{"compound": "GaZnAuSr", "space_group": "R3m", "method": "HSE", "electronic DOS in a window of about ±0.2 eV centered on the Fermi energy [states/eV per atom]": 0.424, "average Fermi velocity [10⁵ m/s]": 5.993, "isotropic shear modulus μ (Hill approximation) [GPa]": 23.25, "Hill-averaged Young's modulus [GPa]": 60.55, "second-order elastic constant C11 [GPa]": 113.0, "second-order elastic constant C12 [GPa]": 48.71}
{"compound": "VTi₃C₂P₂", "space_group": "P3m1", "method": "PET-OMAD-S (machine-learned potential)", "compression modulus [GPa]": 198}
{"compound": "Cd2BeSeTe2", "space_group": "Imm2", "method": "r²SCAN", "electron effective mass m* [m0]": 0.14}
{"compound": "niobium monoselenide (NbSe)", "space_group": "P6₃/mmc", "system": "on the lattice of NbS", "method": "HISS", "frequency of the lowest Γ-point optical mode (negative values denote imaginary frequencies) [cm^-1]": 190.0}
{"compound": "MgInZr₂", "space_group": "P4/mmm", "method": "PET-OMAD-S (machine-learned potential)", "formation energy [eV per atom]": -0.2}
{"compound": "L12 Ni₃Mn", "system": "-0.8% biaxial strain in the (001) plane", "method": "DFT-LDA", "magnetization M [Bohr magnetons per atom]": 1.1, "expt.": "unstrained Ni3Mn (Cu3Au type, Pm-3m): saturation moment per atom = 1.1 μB (0 K, ordered)"}
{"compound": "GaMoNbTi", "space_group": "P4mm", "method": "r²SCAN", "formation energy [eV per atom]": -0.4}
{"compound": "K2N2F", "space_group": "C2/m", "method": "HSE", "calculated energy gap [eV]": 0.0}
{"compound": "CuYOTe", "space_group": "P4/nmm", "system": "at 5 GPa", "method": "HSE", "remark": "without LO-TO splitting", "maximum zone-center phonon frequency (no LO-TO splitting) [cm^-1]": 515}
{"compound": "Ge₂Sn₃S₄Se₆", "space_group": "P3m1", "method": "HSE06+D3(BJ)", "formation energy [eV per atom]": -0.4}
{"compound": "AlIn₅N₆", "space_group": "P3m1", "method": "r2SCAN+rVV10", "calculated energy gap [eV]": 0.4}
{"compound": "Al₂TaTi", "space_group": "Cmmm", "method": "GGA-PBEsol", "volume per atom [Å³/atom]": 16}
{"compound": "Bi₂ZrCu₂", "space_group": "P-3m1", "method": "PET-OMAD-S (machine-learned potential)", "compression modulus [GPa]": 42}
{"compound": "ZnCaSSe", "space_group": "Pmm2", "method": "DFT-LDA", "frequency of the lowest Γ-point optical mode (negative values denote imaginary frequencies) [cm^-1]": 57.63}
{"compound": "Rh₂MgSi", "space_group": "Fm-3m", "method": "r²SCAN", "electrical resistivity at 300 K [μΩ cm]": 6}
{"compound": "scandium(III) selenide (Sc₂Se₃)", "space_group": "R-3", "method": "GGA-PBEsol", "compression modulus [GPa]": 52}